With PBEsol on HSE06 geometries, we obtain for a complex of a Ge dopant on an Al site and a Zr dopant on an Al site in wurtzite aluminum nitride (space group P63mc, No. 186) (+1 charge state, S = 1/2, symmetry close to Cs) (remark: this charge is never the stable one) a combined contribution of all aluminum atoms to the net spin magnetisation of 0.19 electrons, a combined contribution of all germanium atoms to the net spin magnetisation of 0.03 electrons, a combined contribution of all nitrogen atoms to the net spin magnetisation of 0.26 electrons and a combined contribution of all zirconium atoms to the net spin magnetisation of 0.52 electrons.